Computed values

* Mn2Ir2Co2GaSi in P-4m2, No. 115: MS-B86bl net moment 1.13 μB/atom
* GdCu2Al3 in P6/mmm: PBEsol+U net moment 1.19 μB/atom
* VHfS2Se2 in C2/m: SCAN+rVV10 net moment 0.17 μB/atom
* PuZn2 in P6/mmm, No. 191: HISS net moment 1.85 μB/atom
* Ti4CoHg in P4/mmm, No. 123: mBEEF net moment 0.06 μB/atom
* L12 Fe3Pt in Pm-3m, No. 221: r²SCAN+SOC net moment 2.33 μB/atom; vs lab value: saturation moment per atom = 2.24 μB (Cu3Au type, 0 K, ordered state)
* Ti2TaNbNi2Al10 in I4/mmm, No. 139: optB86b-vdW net moment 0.11 μB/atom
* U2NiZnSn2 in P-6m2, No. 187, (0001) biaxial strain, ε∥ = +3%, ε⊥ = 0: PBEsol+SOC net moment 0.78 μB/atom
* B2 MnPd in Pm-3m, +2.4% biaxial strain in the (001) plane: PBEsol+SOC (remark: not the ground state) net moment 2.21 μB/atom
* NaCl-type NpS: DFT-PBEsol net moment 1.87 μB/atom
* TiPtIn in P-62m: DFT-r2SCAN net moment 0.15 μB/atom
* Cr2OSeBr2 in Pmmn, at 1 GPa: DFT-HSE06 net moment 1.00 μB/atom
* MnFe8Pt2Pd in Amm2, No. 38, shear strain of +2.25% between the [001] and [010] directions: DFT-r2SCAN (remark: not the ground state) net moment 2.39 μB/atom
* LaRu2FeO6 in R3, No. 146, -1.2% (0001) biaxial strain: DFT-HSE06 (remark: doubtful) net moment 0.30 μB/atom
* Ti3Cu4 in I4/mmm: DFT-r2SCAN net moment 0.07 μB/atom
* Cr2TiTe2Se2 in Cm, No. 8, uniaxially strained by -1.5% along [100]: DFT-r2SCAN net moment 1.12 μB/atom
* Cr4InGa in P4/nmm, No. 129: DFT-r2SCAN (remark: doubtful) net moment 0.02 μB/atom
* Fe2Co3Pt2Ni in I-4m2: HSE12 net moment 1.77 μB/atom
* NaCuMnSe2 in Cm, No. 8, +1.6% (001) biaxial strain: DFT-r2SCAN net moment 0.00 μB/atom
* Ca2MnSbO6 in C2/m, No. 12, shear strain of +3.6% between the [001] and [010] directions: DFT-HSE06 (remark: not the ground state) net moment 0.40 μB/atom
* MgFe2O3 in Immm, No. 71: N12 net moment 1.33 μB/atom
* Eu2O2Se in P-3m1: PBEsol+SOC net moment 2.39 μB/atom
* AuNi2VS4 in P-42m, on the lattice of AgNi2VS4: DFT-HSE06 net moment 0.25 μB/atom
* FeIr2 in P-3m1, No. 164, 120° spiral spin structure: DFT (LDA) net moment 0.00 μB/atom